Computed values

At the HSE06 ΔSCF on r2SCAN+rVV10 geometries level, a C atom (in a molecule with no bond to the surface; bonded to H and 2 N; C-N 1.33 Å) of intact adsorbed 1,2,4-triazole on silanol-terminated SiO2 (α-cristobalite, (101) face) with 4.9 single ≡Si–OH sites per nm² (surface concentration Γ = 0.61 nm⁻²) (remark: not checked against measurements) shows a core-level C 1s binding-energy shift (relative to C bonded to H and 2 N in gaseous triazole, 1.32 and 1.34 Å from its heavy neighbours) of 0.22 eV.